DFT results

1. grain boundary diffusion of Al along the Σ7 (321)[$\bar{1}$11] symmetric tilt boundary in fcc Ir: RPBE (remark: the same calculation in r2SCAN missed its lab check) migration energy of the substitutional aluminum–iridium vacancy complex along [$\bar{1}$11] 1.29 eV, migration energy of the substitutional aluminum–iridium vacancy complex along [1$\bar{4}$5] 1.41 eV, diffusion barrier of the Al interstitial or interstitialcy along [$\bar{1}$11] 2.16 eV, diffusion barrier of the Al interstitial or interstitialcy along [1$\bar{4}$5] 2.50 eV
2. O vacancy in the interface region of SiO$_{2}$ on Si(001), model 3, 0.1 Å into the amorphous SiO2 from interface 1, total charge 0, reaction: Si-Si + H2O → Si-OH + H-Si: RPBE (remark: one path at one site in one model; not checked against measurements) E$_{TS}$ − E$_{IS}$ 1.70 eV, reverse energy barrier 2.17 eV, energy of reaction (final minus initial state) -0.47 eV
3. zinc-blende gallium phosphide, N substitutional on P next to an O substitutional on P, charge 0, spin 1/2, about Cs symmetry, nucleus: O with 3 Ga at 1.98 to 2.00 Å, part of the defect, 3.08 Å from the atom with the most spin: PBEsol on HSE06 geometries isotropic ¹⁷O HFCC -102 MHz, electron–nuclear dipolar coupling constant T for ¹⁷O (A∥ = A$_{iso}$ + 2T) -5.04 MHz, C$_{Q}$(¹⁷O) 6.40 MHz, Voronoi spin population of the atom 0.073 electrons
4. amorphous InGaZnO_x (In/Ga/Zn molar ratio 2/3/1), O atom (bonded to 1 In, 2 Ga and 1 Zn at 1.92 to 2.28 Å), melt-quench model no. 6, without defects: r2SCAN with semicore states (remark: such values missed their lab check; a learned potential made the glass) ¹⁷O C_Q 2.61 MHz